According to DFT-r2SCAN, the (0001) surface of RhPd₃As₈ (R3̄) (10.4 Å thick) has an average nearest-neighbor distance ⟨dNN⟩ of 2.463 Å.
At the rev-vdW-DF2 level, a sheet of CuBr2 (C2/m) (3 layers) shows an average nearest-neighbor distance ⟨dNN⟩ of 2.419 Å, a separation of the outermost nuclei along the surface normal of 14.95 Å and an average interlayer spacing of 5.988 Å.
According to DFT-PBEsol, a film, in (110) orientation, of YAu₂In (around 7 angstroms thick, outermost gold swapped out for copper) has an average nearest-neighbor distance ⟨dNN⟩ of 2.847 Å, a separation of the outermost nuclei along the surface normal of 4.771 Å and a distance from a substituted site to the nearest host atom in the film of 2.770 Å.
At the DFT-r2SCAN level, the (101) surface of Nb₅AlSn₂ (I4/mcm) (6.9 Å thick) shows an average nearest-neighbor distance ⟨dNN⟩ of 2.745 Å, a height difference between the highest and lowest nuclei in the film of 5.663 Å and a shortest nearest-neighbor distance of 2.676 Å.
At the DFT-r2SCAN level, the (100) surface of MoRh₂Cu (I4/mmm) (5.8 Å thick) shows an average nearest-neighbor distance ⟨dNN⟩ of 2.590 Å, a height difference between the highest and lowest nuclei in the film of 3.848 Å and a shortest nearest-neighbor distance of 2.565 Å.
At the DFT-r2SCAN level, the (100) surface of Pt₂CuGa (I4/mmm) (6.0 Å thick) shows an average nearest-neighbor distance ⟨dNN⟩ of 2.593 Å, a height difference between the highest and lowest nuclei in the film of 4.102 Å and a shortest nearest-neighbor distance of 2.548 Å.
At the DFT-r2SCAN level, the (101̄0) surface of Mg₃NiIn₃Ge₂ (P6̄2m) (12.5 Å thick) shows an average nearest-neighbor distance ⟨dNN⟩ of 2.729 Å, a height difference between the highest and lowest nuclei in the film of 10.61 Å and a shortest nearest-neighbor distance of 2.664 Å.
At the DFT-PBEsol level, a film, in (110) orientation, of TmTl (around 11 angstroms thick, outermost thallium swapped out for mercury) shows an average nearest-neighbor distance ⟨dNN⟩ of 3.158 Å, a separation of the outermost nuclei along the surface normal of 7.847 Å and a distance from a substituted site to the nearest host atom in the film of 3.105 Å.
At the DFT-r2SCAN level, the (001) surface of Pd₅Se₂ (C2/c) (13.6 Å thick) shows an average nearest-neighbor distance ⟨dNN⟩ of 2.448 Å, a height difference between the highest and lowest nuclei in the film of 13.15 Å and a shortest nearest-neighbor distance of 2.365 Å.
According to DFT-PBEsol, the (010) surface of SmAsTe (Pnma) (4.0 Å film) has an average nearest-neighbor distance ⟨dNN⟩ of 2.714 Å, a height difference between the highest and lowest nuclei in the film of 3.381 Å and a shortest nearest-neighbor distance of 2.450 Å.
According to DFT-HSE06, the (112̄0) surface of B4 magnesium monosulfide (6.0 Å thick) has an average nearest-neighbor distance ⟨dNN⟩ of 2.384 Å, a height difference between the highest and lowest nuclei in the film of 4.182 Å and a shortest nearest-neighbor distance of 2.358 Å.
According to DFT-HSE06, the (112̄0) surface of MgZn₃Se₃Te (P3m1) (6.2 Å thick) has an average nearest-neighbor distance ⟨dNN⟩ of 2.454 Å, a height difference between the highest and lowest nuclei in the film of 4.707 Å and a shortest nearest-neighbor distance of 2.376 Å.
According to DFT-r2SCAN, the (0001) surface of Ni₃AuBi₈ (R3̄) (7.5 Å thick) has an average nearest-neighbor distance ⟨dNN⟩ of 2.639 Å, a height difference between the highest and lowest nuclei in the film of 6.138 Å and a shortest nearest-neighbor distance of 2.576 Å.
At the DFT-r2SCAN level, the (101) surface of Nb₂Co (I4/mcm) (3.8 Å thick) shows an average nearest-neighbor distance ⟨dNN⟩ of 2.339 Å, a height difference between the highest and lowest nuclei in the film of 2.061 Å and a shortest nearest-neighbor distance of 2.304 Å.
According to DFT-PBEsol, the (010) surface of Ag₅F₆ (C2/m) (9.7 Å thick) has an average nearest-neighbor distance ⟨dNN⟩ of 2.182 Å, a height difference between the highest and lowest nuclei in the film of 8.162 Å and a shortest nearest-neighbor distance of 2.060 Å.
According to DFT-PBEsol, the (112̄0) surface of TiVInC (P6₃mc) (7.6 Å thick) has an average nearest-neighbor distance ⟨dNN⟩ of 2.186 Å, a height difference between the highest and lowest nuclei in the film of 6.267 Å and a shortest nearest-neighbor distance of 1.893 Å.